Simulation summary

crystal  symmetry  system  theory  result
BaCaSi  Pnma  (010) surface, 10.0 Å film  HSE06  valence band maximum below the vacuum level 2.69 eV
TaMoS$_2$Te$_2$  Pm  freestanding sheet, 1-layer  r²SCAN+rVV10  cleavage energy 0.45 J/m^2
ordered Mg$_{1.5}$Cd$_{0.5}$SnO$_4$  Pm  -  r2SCAN  ΔH$_{mix}$ relative to Cd$_2$SnO$_4$ (Pbam) and Mg$_2$SnO$_4$ (Pbam) 23.75 meV/atom
Mg$_4$La$_2$IrCu intermetallic  Amm2  -  PBEsol  electronic density of states near the Fermi level (within about 0.4 eV) 0.597 states/eV per atom